Calculated properties

## KAm(NH2)4 [C2/c]
r²SCAN results
mean Bader charge on potassium atoms: 0.84 e
mean Bader charge on americium atoms: 2.02 e
mean Bader charge on nitrogen atoms: -1.35 e
mean Bader charge on hydrogen atoms: 0.32 e

## MgMn4S6 [P-1]
r²SCAN results
mean Bader charge on magnesium atoms: 1.69 e
mean Bader charge on manganese atoms: 1.31 e
mean Bader charge on sulfur atoms: -1.16 e

## Ba5Ti2As6 [Pbam]
r2SCAN+rVV10 results
mean Bader charge on barium atoms: 1.33 e
mean Bader charge on titanium atoms: 1.48 e
mean Bader charge on arsenic atoms: -1.60 e

## CsU2O6 [Imma]
r2SCAN+U results
mean Bader charge on cesium atoms: 0.93 e
mean Bader charge on uranium atoms: 2.97 e
mean Bader charge on oxygen atoms: -1.14 e

## Sr2Zn5Ga [Cmcm]
r²SCAN results
mean Bader charge on strontium atoms: 1.34 e
mean Bader charge on zinc atoms: -0.37 e
mean Bader charge on gallium atoms: -0.83 e

## CdH2Se2O8 [P21/c]
r²SCAN results
mean Bader charge on cadmium atoms: 1.49 e
mean Bader charge on hydrogen atoms: 0.66 e
mean Bader charge on selenium atoms: 2.99 e
mean Bader charge on oxygen atoms: -1.10 e

## Cu2MgV2O8 [P21/c]
r2SCAN+U results
mean Bader charge on copper atoms: 1.28 e
mean Bader charge on magnesium atoms: 1.77 e
mean Bader charge on vanadium atoms: 2.30 e
mean Bader charge on oxygen atoms: -1.12 e

## La4IrPt3 [Pmm2]
r²SCAN results
mean Bader charge on lanthanum atoms: 1.48 e
mean Bader charge on iridium atoms: -1.55 e
mean Bader charge on platinum atoms: -1.46 e

## Rb4IBr2Cl [Imma]
r2SCAN+rVV10 results
mean Bader charge on rubidium atoms: 0.84 e
mean Bader charge on iodine atoms: -0.80 e
mean Bader charge on bromine atoms: -0.84 e
mean Bader charge on chlorine atoms: -0.87 e

## Y6Al3S14 [P3]
r²SCAN results
mean Bader charge on yttrium atoms: 2.06 e
mean Bader charge on aluminum atoms: 2.36 e
mean Bader charge on sulfur atoms: -1.39 e

## In4Sn2Bi [R-3m]
r²SCAN results
mean Bader charge on indium atoms: 0.06 e
mean Bader charge on tin atoms: -0.07 e
mean Bader charge on bismuth atoms: -0.10 e

## InNbTe2 [P-6m2]
r2SCAN+rVV10 results
mean Bader charge on indium atoms: 0.23 e
mean Bader charge on niobium atoms: 1.12 e
mean Bader charge on tellurium atoms: -0.68 e